When HfCp2Me2 adsorbed on bare Ru(0001) (non-dissociative adsorption, θ = 0.99 nm⁻²) is calculated with rev-vdW-DF2 (remark: partly dissociated, with a bond stretched by over 18%), the shortest bond from adsorbate Hf to surface Ru is 2.62 Å.